formula & symmetry & functional & remark & result \\
\hline
Rb4SSe & No. 166 & PET-OMAD-S+D3(BJ) (machine-learned potential) & - & G_Hill 6.65 GPa; VRH Young's modulus 17.84 GPa; elastic constant C11 26.96 GPa; elastic constant C12 14.79 GPa; elastic constant C13 14.97 GPa; elastic constant C33 26.54 GPa \\
BaLaPd2P2 & No. 164 & PET-OMat-S (machine-learned potential) & - & G_Hill 28.43 GPa; VRH Young's modulus 76.00 GPa; elastic constant C11 131.1 GPa; elastic constant C12 79.27 GPa; elastic constant C13 47.27 GPa; elastic constant C33 103.1 GPa \\
SnPb3O8 & Pm & SevenNet-0 (machine-learned potential) & - & G_Hill 32.55 GPa; VRH Young's modulus 86.01 GPa; maximum zone-centre phonon frequency ω_max of the modelled cell 539.0 cm⁻¹; ΔE_mix vs. Pnma PbO2 and Pnma SnO2 9.853 meV per atom; ν_H 0.321; longitudinal wave speed c_L in a polycrystal 3.734 km s⁻¹ \\
InGaB2As4 & No. 38 & PET-MAD-S 1.6 (machine-learned potential) & - & G_Hill 53.44 GPa; VRH Young's modulus 132.7 GPa; ν_H 0.241; calculated Vickers hardness (empirical relation) 8.069 GPa; longitudinal wave speed c_L in a polycrystal 5.347 km s⁻¹; isotropic aggregate V_S 3.122 km s⁻¹ \\
In2Ga2P3Sb & No. 35 & DFT (LDA) & - & G_Hill 35.76 GPa; VRH Young's modulus 91.89 GPa; ν_H 0.285; calculated Vickers hardness (empirical relation) 5.400 GPa; longitudinal wave speed c_L in a polycrystal 4.861 km s⁻¹; isotropic aggregate V_S 2.666 km s⁻¹ \\
MgBeHg2Te4 & No. 121 & PET-OMat-S (machine-learned potential) & - & G_Hill 17.03 GPa; VRH Young's modulus 44.58 GPa; elastic constant C11 55.33 GPa; elastic constant C12 31.14 GPa; elastic constant C13 31.91 GPa; elastic constant C33 49.19 GPa \\
CdInPSe & No. 160 & PET-MAD-S 1.6 (machine-learned potential) & - & G_Hill 22.67 GPa; VRH Young's modulus 60.04 GPa; elastic constant C11 92.65 GPa; elastic constant C12 41.02 GPa; elastic constant C13 35.16 GPa; elastic constant C33 104.4 GPa \\
Rb2NaBeF6 & No. 225 & PET-MAD-S 1.6 (machine-learned potential) & - & G_Hill 20.02 GPa; VRH Young's modulus 52.75 GPa; elastic constant C11 66.45 GPa; elastic constant C12 38.96 GPa; elastic constant C44 25.77 GPa; ν_H 0.317 \\
SrLiAuGeS2Se2 & No. 1 & SevenNet-l3i5 (machine-learned potential) & - & G_Hill 10.70 GPa; VRH Young's modulus 28.04 GPa; maximum zone-centre phonon frequency ω_max of the modelled cell 386.4 cm⁻¹; ν_H 0.311; longitudinal wave speed c_L in a polycrystal 2.835 km s⁻¹; isotropic aggregate V_S 1.486 km s⁻¹ \\
inverse Heusler Fe2NiGa & - & PET-OMat-S (machine-learned potential) & - & G_Hill 74.26 GPa; VRH Young's modulus 193.8 GPa; elastic constant C11 208.3 GPa; elastic constant C12 143.8 GPa; elastic constant C44 128.3 GPa; ν_H 0.305 \\
ScZrN & No. 187 & PET-MAD-S 1.6 (machine-learned potential) & - & G_Hill 80.74 GPa; VRH Young's modulus 198.2 GPa; elastic constant C11 289.0 GPa; elastic constant C12 89.42 GPa; elastic constant C13 35.47 GPa; elastic constant C33 216.8 GPa \\
RhZn2Al & No. 119 & PET-OMat-S (machine-learned potential) & - & G_Hill 46.16 GPa; VRH Young's modulus 123.9 GPa; elastic constant C11 158.1 GPa; elastic constant C12 136.9 GPa; elastic constant C13 97.31 GPa; elastic constant C33 199.6 GPa \\
Zr2FeIn & P4/mmm & PET-OMat-S (machine-learned potential) & - & G_Hill 26.33 GPa; VRH Young's modulus 72.82 GPa; elastic constant C11 163.2 GPa; elastic constant C12 73.94 GPa; elastic constant C13 75.37 GPa; elastic constant C33 156.9 GPa \\
Ta2WCB2 & No. 38 & PET-MAD-S 1.6 (machine-learned potential) & doubtful: it relaxed to a cell whose proportions differ from the given one's by over 8% & G_Hill 103.0 GPa; VRH Young's modulus 267.9 GPa; ν_H 0.301; longitudinal wave speed c_L in a polycrystal 5.197 km s⁻¹; isotropic aggregate V_S 2.773 km s⁻¹; Debye temperature derived from elastic moduli 403.1 K \\
MgCd2ZnSTe3 & No. 38 & DFT-PBEsol & - & G_Hill 15.28 GPa; VRH Young's modulus 41.07 GPa; ν_H 0.344; longitudinal wave speed c_L in a polycrystal 3.552 km s⁻¹; isotropic aggregate V_S 1.733 km s⁻¹ \\
Al3InSe4 & No. 221 & MACE-MPA-0 (machine-learned potential) & - & G_Hill 22.40 GPa; VRH Young's modulus 58.87 GPa; maximum zone-centre phonon frequency ω_max of the modelled cell 169.8 cm⁻¹; ΔE_mix vs. Fm-3m InSe and Fm-3m AlSe 44.74 meV per atom; ν_H 0.314; longitudinal wave speed c_L in a polycrystal 4.138 km s⁻¹ \\
MgHg3S4 & No. 156 & DFT-PBEsol & - & G_Hill 15.85 GPa; VRH Young's modulus 43.65 GPa; elastic constant C11 82.24 GPa; elastic constant C12 52.16 GPa; elastic constant C13 43.13 GPa; elastic constant C33 90.11 GPa \\
Ca2InGaN2 & No. 99 & PET-OMat-S (machine-learned potential) & - & G_Hill 48.09 GPa; VRH Young's modulus 118.2 GPa; elastic constant C11 123.1 GPa; elastic constant C12 44.27 GPa; elastic constant C13 33.41 GPa; elastic constant C33 192.8 GPa \\
RbBaCO3F & No. 187 & SevenNet-0+D3(BJ) (machine-learned potential) & doubtful: the cell is unstable against strain in DFT & G_Hill 10.06 GPa; VRH Young's modulus 27.65 GPa; elastic constant C11 54.27 GPa; elastic constant C12 44.48 GPa; elastic constant C13 12.98 GPa; elastic constant C33 80.68 GPa \\
Rh4As4Se3S & No. 8 & DFT-PBEsol & - & G_Hill 77.09 GPa; VRH Young's modulus 197.0 GPa; maximum zone-centre phonon frequency ω_max of the modelled cell 335.9 cm⁻¹; ΔE_mix vs. Pmn21 RhAsS and Pmn21 RhAsSe 7.506 meV per atom; ν_H 0.278; longitudinal wave speed c_L in a polycrystal 5.692 km s⁻¹ \\
Na3HF2 & P-3m1 & DFT (LDA) & - & G_Hill 31.26 GPa; VRH Young's modulus 76.73 GPa; elastic constant C11 87.88 GPa; elastic constant C12 24.09 GPa; elastic constant C13 28.66 GPa \\
MgCdZn2S4 & No. 160 & SevenNet-l3i5 (machine-learned potential) & - & G_Hill 21.15 GPa; VRH Young's modulus 56.91 GPa; elastic constant C11 90.97 GPa; elastic constant C12 47.55 GPa; elastic constant C13 42.14 GPa; elastic constant C33 106.4 GPa \\
RbNaTeBr6 & P312 & PBEsol+D4 & - & G_Hill 2.87 GPa; VRH Young's modulus 7.89 GPa; elastic constant C11 17.95 GPa; elastic constant C12 12.64 GPa; elastic constant C13 8.11 GPa \\
InY2AlN4 & No. 82 & MACE-MPA-0+D3(BJ) (machine-learned potential) & - & G_Hill 33.52 GPa; VRH Young's modulus 92.34 GPa; elastic constant C11 157.1 GPa; elastic constant C12 112.6 GPa; elastic constant C13 114.6 GPa; elastic constant C33 135.8 GPa \\